{"compound": "LaPtBN", "space_group": "No. 129", "system": "Y-for-La substitution (Y(La)), sublattice concentration 1/8", "method": "TM", "average DOS within approximately ±0.4 eV of the Fermi level [states/eV per atom]": 0.299}
{"compound": "YCuAl2", "space_group": "No. 12", "method": "GGA-PBEsol", "average DOS within approximately ±0.4 eV of the Fermi level [states/eV per atom]": 0.534}
{"compound": "Sr2Cu3ZnSn4", "space_group": "No. 21", "system": "Al-for-Sn substitution (Al(Sn)) (site 1 of 3), sublattice concentration 1/12", "method": "GGA-PBEsol", "average DOS within approximately ±0.4 eV of the Fermi level [states/eV per atom]": 0.354}
{"compound": "ordered Hf0.5Ti0.5O2", "space_group": "No. 109", "observed": "Hf0.5Ti0.5O2 (orthorhombic, Pbcn): optical gap 3.42 eV (nanostructure, nanocrystalline sputtered film, allowed indirect transition, optical transmission)", "method": "TPSS", "calculated band-gap energy [eV]": 2.45}
{"compound": "ordered In0.75Ga0.25As0.75Sb0.25", "space_group": "No. 160", "system": "neutral Ga-site vacancy (V(Ga)), 32-atom simulation cell, with respect to the elemental phases", "method": "r2SCAN+rVV10", "remark": "doubtful", "defect formation enthalpy ΔH_f [eV]": 2.65}
{"compound": "Al5InGa2Sb4As4", "space_group": "P1", "method": "GGA-PBEsol", "mixing enthalpy with respect to Cm Al5Ga3Sb4As4 and Cm Al5In3Sb4As4 [meV/atom]": 4.722}
{"compound": "LaRu2Ga2", "space_group": "I4/mmm", "system": "Pd substituting for Ru, 1 in 10", "method": "GGA-PBEsol", "ΔE_sub [eV]": -1.55}
{"compound": "HfTiNiSi2", "space_group": "No. 26", "method": "MACE-MPA-0 (machine-learned potential)", "volume per atom [Å^3/atom]": 14.7}
{"compound": "In2GaAl3N6", "space_group": "No. 6", "system": "neutral In-site vacancy (V(In)) (site 2 of 2), 24-atom simulation cell, with respect to the elemental phases", "method": "MACE-MPA-0 (machine-learned potential)", "defect formation enthalpy ΔH_f [eV]": 5.81}
{"compound": "Y5CuGa4", "space_group": "No. 123", "system": "(1 0 1) face, t_film = 3.4 Å", "method": "HISS", "workfunction [eV]": 3.48}
{"compound": "AgBiF4", "space_group": "I41md", "method": "HSE", "calculated lowest direct bandgap [eV]": 4.850}
{"compound": "FeRh5Ga4", "space_group": "No. 123", "system": "(1 1 0) face, t_film = 4.2 Å", "method": "SevenNet-0 (machine-learned potential)", "surface energy [J/m²]": 1.41}
{"compound": "Au6Cu2Ga", "space_group": "No. 12", "system": "neutral Cu-site vacancy (V(Cu)), 36 atoms/cell", "method": "GGA-PBEsol", "average DOS within approximately ±0.4 eV of the Fermi level [states/eV per atom]": 0.288}
{"compound": "B1 titanium carbide", "system": "Re-for-Ti substitution (Re(Ti)), sublattice concentration 1/16", "method": "rev-vdW-DF2", "remark": "doubtful: it includes the strain energy of another functional's geometry", "ΔE_sub [eV]": 2.04}
{"compound": "Pb4GeTe5", "space_group": "No. 12", "system": "neutral Pb-site vacancy (V(Pb)) (site 2 of 2), 30-atom simulation cell, with respect to the elemental phases", "method": "GGA-PBEsol", "defect formation enthalpy ΔH_f [eV]": 1.80}
{"compound": "Sb2STe2", "system": "sheet", "method": "BLYP", "remark": "doubtful", "electron affinity (EA) [eV]": 4.35}